Computed values

Within r2SCAN, the vanadium manganese germanide VMnGe [P-62m] is found to have a formation energy of -0.28 eV per atom.